Computed values

r²SCAN gives an O atom (bonded to 3 In and 1 Ga; to 3 In without the defect; 3.73 Å from the defect) at interstitial H (charge +1; as a hydroxyl; nearest metals Ga at 2.4 Å, Ga at 2.4 Å, In at 2.8 Å, In at 2.9 Å and Ga at 3.0 Å) in amorphous In-Ga mixed oxide with a molar In-to-Ga ratio of 1:1 (remark: not checked against measurements; a learned potential made the glass; includes a lasting rearrangement of the glass; without the cell's charged background, about 0.2 eV higher per unit of positive charge; with the core hole its sign may differ) an initial-state O 1s core-level binding energy shift relative to the O average in the defect-free film of 0.24 eV and an initial-state contribution to the O 1s binding energy shift, referenced to the same atom with no defect present of 1.14 eV.